{"compound": "orthorhombic As4Co2HfIr3Rh", "space_group": "Amm2", "method": "PBE", "average distance d_avg from Co to the 2 nearest atoms [Å]": 2.442}
{"compound": "orthorhombic BCoNi3Y", "space_group": "C222", "method": "PBEsol", "average distance d_avg from Co to the 2 nearest atoms [Å]": 2.003}